Computed values

BaSrTiSnO6 (I-4)
functional: SevenNet-l3i5 (machine-learned potential)
remark: doubtful: the cell and its end members may not have kept one structure
mixing energy relative to Sr2TiSnO6 and Ba2TiSnO6 in the I4/m structure: 10.27 meV per atom